Calculated properties

| compound | symmetry | system | method | volume [Å³ per atom] |
|---|---|---|---|---|
| BaZnCd3 | I4mm | - | MS1 | 26.7 |
| Sc3Ni2Zn | P4/mmm | - | DFT-PBEsol | 16.1 |
| Ac2SeSBr2 | P-4m2 | +1% biaxial strain in the (001) plane | DFT-r2SCAN | 33.8 |
| ordered LaHg0.75Zn0.25 | P4/mmm | at p = 8 GPa | HISS | 26.0 |